Calculated properties

## Sc$_{2}$Ni$_{3}$Ge$_{5}$ (Ibam, No. 72)
PBE results
energy of formation: -0.51 eV per atom

## Rb$_{2}$NiTe$_{2}$ (Immm, No. 71), +2% uniaxial strain along [010], other dimensions held
PBE0 results
theoretical band gap: 2.08 eV

## caesium hexafluorobismuthate (CsBiF$_{6}$) (R-3, No. 148), -1% biaxial strain in the (0001) plane
PBE results
lowest optical phonon at the zone centre (negative if imaginary): 47.95 cm⁻¹
mean electronic relative permittivity: 2.223
long-wavelength refractive index (mean over directions): 1.491
birefringence (extraordinary less ordinary index): 0.007

## Ge8SSe7 (Pm), +3% biaxial strain in the (001) plane
PBE results
hole mass (harmonic mean over directions): 0.488 m_e

## GeSiO4 (I41md)
LDA results
theoretical band gap: 2.95 eV

## NbZr$_{3}$N$_{4}$ (Cmmm, No. 65), +4.5% shear strain between [001] and [100]
PET-OMAD-S (machine-learned potential) results
energy relative to the unstrained cell: 16.05 meV/atom
shear stress: 10.03 GPa

## AlB$_{5}$P$_{6}$ (Amm2, No. 38)
HSE06@PBE results
theoretical band gap: 0.94 eV

## V2CO (P-6m2)
SevenNet-0 (machine-learned potential) results
remark: doubtful: it relaxed to a cell whose proportions differ from the given one's by over 8%
elastic constant C11: 118.1 GPa
elastic constant C12: 288.1 GPa
elastic constant C13: 143.4 GPa
elastic constant C33: 434.6 GPa
elastic constant C44: 2.10 GPa

## Cs$_{2}$Fe$_{2}$As$_{2}$O$_{7}$ (Imm2, No. 44)
PBE+U results
volume: 21.4 Å³ per atom

## wurtzite cadmium(II) telluride (P6$_{3}$mc, No. 186)
PBE results
hole mass (harmonic mean over directions): 0.162 m_e
measured: CdTe (zincblende, F-43m): hole mass = 0.66 m_e

## SnReSe$_{4}$ (P2/m, No. 10)
LDA (VWN) results
theoretical band gap: 0.00 eV

## tantalum(V) oxide (Ta$_{2}$O$_{5}$) (Cmmm, No. 65), +3% biaxial strain in the (001) plane, other dimensions held
SCAN results
theoretical band gap: 2.43 eV
measured: Ta2O5 (phase not stated): band gap = 4.0 eV (n-type)

## WZrRuN$_{3}$ (P-6, No. 174)
vdW-DF-C09 results
density of states within about 0.2 eV of the Fermi level: 0.706 states/eV per atom

## trigonal Te (P3121), +1.5% biaxial strain in the (11-20) plane
PBEsol+D3(BJ) results
lowest optical phonon at the zone centre (negative if imaginary): 76.52 cm⁻¹

## tin(II) oxide (SnO), nanosheet, on the lattice of CdO
PW91 results
ionization potential: 5.11 eV

## TiWO$_{5}$ (Pm, No. 6)
RPBE results
theoretical band gap: 1.10 eV